First-principles data

Calculations on the reaction O-SiH2(NHtBu)* + H2O → O-SiH2(OH)* + tBuNH2 (co-reactant's ligand exchange; following O-H* + SiH2(NHtBu)2 → O-SiH2(NHtBu)* + tBuNH2; the grafted Si is bonded to one O of the surface) on amorphous SiO2 with a surface OH concentration of 4.1 per nm² (1.45 nm² cell) with transition-state theory on r2SCAN+rVV10 (remark: this method missed its lab check on barriers; a higher saddle may lie on the way; one patch of a glass that a learned potential made) yield a log10 of the gas-surface reaction rate in s⁻¹ per free site at a reactant gas pressure of 1 Torr and 300 °C of 4.9, a log10 of the gas-surface reaction rate in s⁻¹ per free site at a reactant gas pressure of 1 Torr and 400 °C of 4.6, a log10 of the surface reaction rate constant in s⁻¹, starting from the adsorbed state, at 100 °C of 10.7, a log10 of the surface reaction rate constant in s⁻¹, starting from the adsorbed state, at 200 °C of 11.2, a log10 of the surface reaction rate constant in s⁻¹, starting from the adsorbed state, at 300 °C of 11.5 and a log10 of the surface reaction rate constant in s⁻¹, starting from the adsorbed state, at 400 °C of 11.8.
With transition-state theory on rev-vdW-DF2//r2SCAN+rVV10, we obtain for the etch step H2O2(g) → H2O (near the surface, with no covalent bond to it) + O (on the site's own Si and its neighbour Si), with the surface's Si-Si (the named bond) parted (the first reaction of H2O2 near the Si-Si dimer bond of (*O)(*Si)(*SiH)SiH; O inserted in one of its back bonds) on mono-H-terminated Si(100)-(2×1) (one H bonded to each dimer atom) (1.18 nm² cell) (remark: r2SCAN+rVV10 missed its lab check on barriers; another bond may react more easily) a log10 of the rate of passing over the activation barrier in s⁻¹ per available site, gas reactant at 1 Torr, 25 °C of 0.7, a log10 of the rate of passing over the activation barrier in s⁻¹ per available site, gas reactant at 1 Torr, 250 °C of 1.3, a log10 of the rate of passing over the activation barrier in s⁻¹ per available site, gas reactant at 1 Torr, 600 °C of 1.9, a log10 of the surface reaction rate constant in s⁻¹ at 25 °C, from the adsorbed state of 6.6, a log10 of the surface reaction rate constant in s⁻¹ at 250 °C, from the adsorbed state of 9.0 and a log10 of the surface reaction rate constant in s⁻¹ at 600 °C, from the adsorbed state of 10.3.